Calculated properties

a-GeSe, reaction Ge-Ge + HCl → Ge-Cl + H-Ge of one molecule with one Ge-Ge bond, at one 2.52 Å bond picked as typical, with the attacked Ge bonded to 4 Ge, and the leaving Ge to 2 Se and 2 Ge at angles of 85°, 114° and 120° to the bond by r2SCAN+rVV10 (remark: a learned potential made the glass; other bonds change too) → zero-point correction to the transition-state energy (relative to the free gas and the empty glass) -0.05 eV, zero-point correction to the reaction energy (from the free gas and the empty glass) 0.06 eV